{"compound": "NaAgAs", "space_group": "Cmcm", "method": "DFT-r2SCAN", "heat of formation [eV per atom]": -0.20}
{"compound": "TaNF", "space_group": "P-6m2", "method": "DFT-r2SCAN", "heat of formation [eV per atom]": -2.08}